DFT results

NbRu3Ni2Al4(010) surface [Amm2], 8.4 Å thick film | optB86b-vdW (remark: doubtful: it includes the strain energy of another functional's geometry) | surface energy: 2.30 J/m²
WO2(110) surface [Fm-3m], 6.9 Å thick film | OFR2 (remark: doubtful: it includes the strain energy of another functional's geometry) | surface energy: 1.07 J/m²
Sc3BiTe2(001) surface [Immm], 12.4 Å thick film | vdW-DF3-opt2 | surface energy: 0.86 J/m²
InAlS2 [C2/m], (110) surface, 15.2 Å film | GGA-PBEsol | surface energy: 0.58 J/m²
RhPdAgIn(110) surface [F-43m], 6.7 Å thick film | r²SCAN-L (remark: doubtful: it includes the strain energy of another functional's geometry) | surface energy: 1.25 J/m²
rock-salt CeSb(110) surface, 6.6 Å thick film | PET-OMat-S (machine-learned potential) | surface energy: 0.59 J/m²
DyCo2Si2(100) surface [I4/mmm], 7.7 Å thick film | SevenNet-l3i5 (machine-learned potential) | surface energy: 1.77 J/m²
V2CrMn(110) surface [Fm-3m], 6.1 Å thick film | DFT-LDA (remark: doubtful: it includes the strain energy of another functional's geometry) | surface energy: 3.68 J/m²
HfFeRhAl [F-43m], (110) surface, 4.3 Å film | PBEsol+SOC | surface energy: 2.23 J/m²
Ba3Zn4Ge2(010) surface [C2/m], 6.6 Å thick film | GGA-PBEsol | surface energy: 0.78 J/m²
Ti2BN(100) surface [Cmcm], 6.2 Å thick film | HSE06 hybrid DFT (remark: doubtful: it includes the strain energy of another functional's geometry) | surface energy: 3.16 J/m²
NbMo4Cr(110) surface [P4/mmm], 8.8 Å thick film | HSE06 hybrid DFT (remark: doubtful: it includes the strain energy of another functional's geometry) | surface energy: 3.08 J/m²
Mg2AgGaS4(100) surface [I-42m], 8.5 Å thick film | GGA-PBEsol | surface energy: 0.89 J/m²
Ru3Ir2NiAl2(110) surface [P4/mmm], 3.9 Å thick film | SevenNet-0 (machine-learned potential) | surface energy: 2.06 J/m²
Nb8Ir(110) surface [I4/mmm], 6.8 Å thick film | PET-OMAD-S (machine-learned potential) | surface energy: 2.46 J/m²
Ra2Sn(111) surface [Fm-3m], 9.8 Å thick film | HSEsol (remark: doubtful: it includes the strain energy of another functional's geometry) | surface energy: 0.32 J/m²
WCr8(110) surface [I4/mmm], 6.1 Å thick film | GGA-PBEsol | surface energy: 3.71 J/m²
In4PSb3(11-20) surface [R3m], 11.2 Å thick film | PET-OMAD-S (machine-learned potential) | surface energy: 0.40 J/m²
Fe4B3 [C2/c], (001) surface, 3.7 Å film | GGA-PBEsol | surface energy: 3.81 J/m²
LaAuZnAs2 [P3m1], (11-20) surface, 4.3 Å film | MACE-MPA-0 (machine-learned potential) | surface energy: 0.61 J/m²
KCdSbCl6(11-20) surface [P312], 3.4 Å thick film | r2SCAN meta-GGA | surface energy: 0.22 J/m²
MgAu2Ga(10-10) surface [P6_3/mmc], 3.8 Å thick film | PET-OMat-S (machine-learned potential) | surface energy: 1.04 J/m²
CaAg3In [I4mm], (100) surface, 4.1 Å film | rev-vdW-DF2 (remark: doubtful: it includes the strain energy of another functional's geometry) | surface energy: 0.80 J/m²
GaAl2P2Sb(100) surface [I-4m2], 10.0 Å thick film | WC (remark: doubtful: it includes the strain energy of another functional's geometry) | surface energy: 0.74 J/m²
Sr5Ca(010) surface [Pmmn], 6.2 Å thick film | r2SCAN meta-GGA | surface energy: 0.45 J/m²
Sc5RuAl4 [P4/mmm], (110) surface, 9.3 Å film | DFT-LDA (remark: doubtful: it includes the strain energy of another functional's geometry) | surface energy: 1.78 J/m²
tetragonal U3Si(101) surface, 9.7 Å thick film | r2SCAN meta-GGA | surface energy: 1.75 J/m²
VCo3 [Pm-3m], (111) surface, 10.0 Å film | vdW-DF2 (remark: doubtful: it includes the strain energy of another functional's geometry) | surface energy: 2.11 J/m²
NdNiSb2(100) surface [P4/nmm], 4.3 Å thick film | MACE-MPA-0 (machine-learned potential) | surface energy: 0.69 J/m²
Pt4Au5(110) surface [I4/mmm], 6.0 Å thick film | r2SCAN meta-GGA | surface energy: 1.77 J/m²
MoCo2Pt(100) surface [I-4m2], 5.5 Å thick film | MACE-MPA-0 (machine-learned potential) | surface energy: 2.52 J/m²
BeZn2Se2Te(11-20) surface [P3m1], 9.9 Å thick film | SCAN+rVV10 (remark: doubtful: it includes the strain energy of another functional's geometry) | surface energy: 0.53 J/m²